First-principles data

* GaIr2YSi (#129), (100) surface, 4.1 Å thin film: DFT (r2SCAN) vacuum work function 4.22 eV
* RhLa2 (#166), (11-20) surface, 10.6 Å thin film: hybrid DFT (HSE06) (remark: doubtful: it includes the strain energy of another functional's geometry) surface formation energy 0.88 J m-2
* MnYGe (#129), (001) surface, 14.3 Å thin film: DFT (PBEsol) surface formation energy 0.82 J m-2
* Cu5Mg (#12), (100) surface, 15.5 Å thin film: hybrid DFT (HSE06) computed energy gap 0.00 eV